| Formula | Case | Functional | Remark | C 1s core-electron binding energy (CEBE) from the adsorbate-free substrate's vacuum level on a scale anchored to one measured line [eV] |
|---|---|---|---|---|
| amorphous SiO2 surface at a coverage of 4.1 Si-CH3 groups per nm² | C atom (in a molecule with no bond to the surface; bonded to 3 H and N; one of 4 alike) of intact adsorbed Zr(NEtMe)4, adsorbed at an areal density of 0.69/nm² | r2SCAN ΔSCF on r2SCAN+rVV10 geometries | its lab check passed, but had no case like this; one small patch, and a learned potential made the glass | 290.06 |